First-principles data

the bcc-Mo Σ11[1-10](113) STGB with Mn impurities (substituting for Mo, 1.01 solute atoms per nm²) was studied in r2SCAN, where its d_min(Mn-Mo) equals 2.41 Å, its net atomic charge of the Mn solute from Bader analysis equals -0.14 e and its expansion normal to the boundary relative to the clean boundary equals -0.04 Å.